DFT results

Calculations on TiNbZn [Imm2] (on the lattice of TiNbAl) with HISS yield a mean density of states in a window of roughly ±0.2 eV centred on E_F of 0.345 states/eV per atom and a ⟨v_F⟩ of 4.811 10⁵ m/s.

Calculations on ordered Zr₄Al₀.₅In₀.₅ [P4/m] with r2SCAN+SOC yield a mean density of states in a window of roughly ±0.2 eV centred on E_F of 1.002 states/eV per atom.

With MS0, we obtain for Nb₃Rh [Fm3̄m] a mean density of states in a window of roughly ±0.2 eV centred on E_F of 0.573 states/eV per atom and a ⟨v_F⟩ of 3.850 10⁵ m/s.

Calculations on AlLaNi2As2 [P-3m1] with MS0 yield a mean density of states in a window of roughly ±0.2 eV centred on E_F of 0.132 states/eV per atom.

With DFT (PBEsol), we obtain for V₂Sn [I4/mmm] (+2% biaxial strain in the (100) plane) a mean density of states in a window of roughly ±0.2 eV centred on E_F of 0.646 states/eV per atom, a ⟨v_F⟩ of 3.364 10⁵ m/s, an energy relative to the unstrained structure of 9.281 meV atom⁻¹ and a mean in-plane normal stress in the tension-positive convention of 4.818 GPa.

With OFR2, we obtain for TaIrRhZn [I-4m2] a mean density of states in a window of roughly ±0.2 eV centred on E_F of 0.293 states/eV per atom and a ⟨v_F⟩ of 7.087 10⁵ m/s.

Calculations on NbPt₃ [P6₃/mmc] with WC yield a mean density of states in a window of roughly ±0.2 eV centred on E_F of 0.647 states/eV per atom.

With HSE06 hybrid DFT, we obtain for Al4NPSb2 [Pm] (on the lattice of Al4NPAs2) a mean density of states in a window of roughly ±0.2 eV centred on E_F of 0.067 states/eV per atom.

With DFT-LDA, we obtain for TaIrGe [P6̄2m] (on the lattice of TaNiGe) a mean density of states in a window of roughly ±0.2 eV centred on E_F of 0.767 states/eV per atom.

Calculations on ordered W₁.₅Mo₁.₅Sn₀.₅Ge₀.₅ [R3] with LDA+SOC yield a mean density of states in a window of roughly ±0.2 eV centred on E_F of 0.507 states/eV per atom.

Calculations on FeRhCoSi [F4̄3m] with HSE06 hybrid DFT yield a mean density of states in a window of roughly ±0.2 eV centred on E_F of 0.125 states/eV per atom, a spin polarization P close to the Fermi level of 93.94 % and a max. atomic spin moment m_s of 3.552 μ_B.

Calculations on Ti₃C₂N [I4/mmm] with HISS yield a mean density of states in a window of roughly ±0.2 eV centred on E_F of 0.171 states/eV per atom.

With MS2, we obtain for Hf₄C₃N [Pm3̄m] a mean density of states in a window of roughly ±0.2 eV centred on E_F of 0.172 states/eV per atom.

Calculations on TaPd₂Ga [P4/mmm] with r2SCAN meta-GGA yield a mean density of states in a window of roughly ±0.2 eV centred on E_F of 0.593 states/eV per atom, a ⟨v_F⟩ of 5.348 10⁵ m/s, a free-carrier plasma energy averaged over all directions of 6.086 eV, a Drude plasma frequency for light polarized in the basal plane of 6.378 eV, a mean ρ_0 × λ over crystal directions of 8.902 10⁻¹⁶ Ω m² and a resistivity–mean free path product in the basal plane of 7.854 10⁻¹⁶ Ω m².

With MS1, we obtain for BaIn₂Ga₂ [I4/mmm] a mean density of states in a window of roughly ±0.2 eV centred on E_F of 0.248 states/eV per atom.

With MS1, we obtain for MoAl [Cmmm] a mean density of states in a window of roughly ±0.2 eV centred on E_F of 0.526 states/eV per atom and a ⟨v_F⟩ of 6.923 10⁵ m/s.

Calculations on NiSnTe₂ [R3̄m] with DFT (PBEsol) yield a mean density of states in a window of roughly ±0.2 eV centred on E_F of 0.651 states/eV per atom, a ⟨v_F⟩ of 6.937 10⁵ m/s, a VRH shear modulus G of 29.76 GPa, an E_VRH of 78.51 GPa, an elastic modulus C11 of 114.1 GPa and an elastic modulus C12 of 41.58 GPa.

With HSE06 hybrid DFT, we obtain for Nb₃Zn₂ [I4/mmm] (on the lattice of Nb3Au2) a mean density of states in a window of roughly ±0.2 eV centred on E_F of 0.551 states/eV per atom.

With WC, we obtain for NiPtPb₂ [P3̄m1] a mean density of states in a window of roughly ±0.2 eV centred on E_F of 0.499 states/eV per atom and a ⟨v_F⟩ of 7.691 10⁵ m/s.

Calculations on NbRu₂Al [Fm3̄m] (+1.5% uniaxial strain along [111]) with AM05 yield a mean density of states in a window of roughly ±0.2 eV centred on E_F of 0.080 states/eV per atom, an energy relative to the unstrained structure of 2.993 meV atom⁻¹ and an applied uniaxial stress (σ > 0 for tension) of 4.500 GPa.

With MS-B86bl, we obtain for YHfCu₂ [P4/mmm] a mean density of states in a window of roughly ±0.2 eV centred on E_F of 1.044 states/eV per atom and a ⟨v_F⟩ of 2.667 10⁵ m/s.

With PBEsol+SOC, we obtain for Pd2AuZn3 [P4/mmm] (at 2.5 GPa) a mean density of states in a window of roughly ±0.2 eV centred on E_F of 0.299 states/eV per atom.

With HSEsol, we obtain for PtNi₂Ga [P4/mmm] a mean density of states in a window of roughly ±0.2 eV centred on E_F of 0.244 states/eV per atom, a spin polarization P close to the Fermi level of -23.90 % and a max. atomic spin moment m_s of 0.691 μ_B.

Calculations on YZrCu₂In₂ [P6̄m2] with HSE06 hybrid DFT yield a mean density of states in a window of roughly ±0.2 eV centred on E_F of 0.659 states/eV per atom, a VRH shear modulus G of 40.87 GPa, an E_VRH of 105.6 GPa, an elastic modulus C11 of 147.6 GPa, an elastic modulus C12 of 60.45 GPa and an elastic modulus C13 of 64.15 GPa.